Crystal, Symmetry, System, Theory, Remark, Result, experimental value
Bi2PdO4, "P4/ncc, no. 130", Ge atom occupying a Bi lattice site (Ge_{Bi}), the study of a defect in HSE06 (with r2SCAN's lattice and size correction), -, "defect's acceptor level by HSE06, above the valence-band top 0.85 eV; defect's deepest level by HSE06, from the nearer band edge 0.67 eV; Ge's donor level below the conduction-band bottom, by HSE06 1.42 eV", -
RbIn4, "I4/mmm, no. 139", -, r2SCAN+rVV10, -, bulk modulus 34 GPa, -
CsTmHgS3 (130), "Cmcm, no. 63", -, r2SCAN+rVV10, 4f levels left out, semilocal ionisation energy 5.09 eV; semilocal electron affinity 2.65 eV, -
InGeSe3, "P-31m, no. 162", interstitial Fe atom (Fe_{i}), "r2SCAN+rVV10, against HSE06's band edges", -, "defect's deepest level, from the nearer band edge 0.27 eV", -
Fe3Al2Si4, "Cmcm, no. 63", -, HSE, -, calculated band gap 0.00 eV, -
Zr4N3, "C2/m, no. 12", interstitial Ni atom (Ni_{i}), r²SCAN, -, binding energy of one added Ni atom -1.27 eV; volume that one added Ni atom takes up 11.1 Å³; change of the cell's net moment with one Ni atom added 0.00 μB, -
cubic SrTiO3, "Pm-3m, no. 221", -, HSE, -, calculated band gap 3.39 eV, band gap = 3.2 eV (298 K)
MgSc2S4 thiospinel, -, -, r2SCAN+rVV10, -, magnetic moment 0.00 μB per atom, -
Rb2SeCl4, "I4/mmm, no. 139", -, r²SCAN, -, formation energy -1.46 eV per atom, -
Fe3Pd4, C2/m, (111) surface, r²SCAN, -, work function 4.29 eV, -
KLiS, P4/nmm, -, r2SCAN+rVV10, -, volume 21.2 Å³ per atom, -
Zr5RuSb2 (100), "I4/mcm, no. 140", -, r²SCAN, -, surface energy 1.17 J/m², -
MgBe2Te3, "Cc, no. 9", -, r2SCAN+rVV10, -, calculated least direct gap 2.70 eV, -
Fe4Al3Si (001), "I4/mmm, no. 139", -, r²SCAN, -, surface energy 2.20 J/m², -
MgZn2Se2S, "Cmc21, no. 36", -, r2SCAN+rVV10, -, volume 22.5 Å³ per atom, -
ScMnPt2, "I4/mmm, no. 139", neutral Pt monovacancy (V_{Pt}), r²SCAN, -, change of the net moment by a vacancy -0.50 μB, -
Sr2Ni2Cu15, "R-3m, no. 166", -, r²SCAN, -, shear modulus 48 GPa; Young's modulus 126 GPa, -
Al3BN4, "Cm, no. 8", -, r²SCAN, -, density 3.30 g/cm³; energy above competing phases 259 meV/atom; cohesive energy 5.82 eV/atom, -
CuUF6, "R-3, no. 148", -, HSE, -, calculated least direct gap 1.14 eV, -
Nd3MgIn2 (10-10), "P-3m1, no. 164", -, r²SCAN, -, work function 3.25 eV, -
Mg8Hg3ZnS12 (001), "P1, no. 1", -, r²SCAN, -, surface energy 0.49 J/m², -
CaAgZn, C2/m, neutral Ca vacancy, r²SCAN, -, change of the net moment by a vacancy 0.00 μB, -
Ca2NiIn8, P4/mmm, -, r²SCAN, -, density 6.78 g/cm³; energy above competing phases 23 meV/atom; cohesive energy 2.90 eV/atom; states at Fermi level 0.41 per eV per atom, -
CeMgRu (100), "C2/m, no. 12", sites: 2, "RPA, on RPBE's structures", -, adsorption energy of CO in the RPA -1.01 eV, -
ordered Mg0.2Zn0.8Te, "I-4, no. 82", -, r2SCAN+rVV10, -, volume 29.1 Å³ per atom, -
TlPdF6, P-1, -, r2SCAN+rVV10, -, bulk modulus 43 GPa, -
Ba3In2O6, "I4/mmm, no. 139", -, G0W0 from r2SCAN (with r2SCAN's spin-orbit coupling added), -, calculated least direct gap by G0W0 with spin-orbit coupling 3.11 eV; calculated excess of the least direct gap over the band gap by G0W0 with spin-orbit coupling 0.62 eV, -
Li4Ag4Au (110), "I4/mmm, no. 139", -, "RPA, on RPBE's structures", -, adsorption energy of OH in the RPA -0.93 eV, -
Y11Al20RuO48, F222, -, r²SCAN, -, volume 10.8 Å³ per atom, -
Ca3AlAs3 (102), "Pnma, no. 62", -, r2SCAN+rVV10, -, surface energy 0.87 J/m², -
cubic double perovskite Ba2YBiO6 (100), -, -, "HSE06, as a correction to r2SCAN+rVV10", from the mean of two faces 0.6 eV apart; the crystal distorts in a learned potential, ionisation energy by HSE06 5.67 eV; electron affinity by HSE06 1.73 eV, -
calcium ferrite-type MgAl2O4, "Pnma, no. 62", -, r²SCAN, -, magnetic moment 0.00 μB per atom, -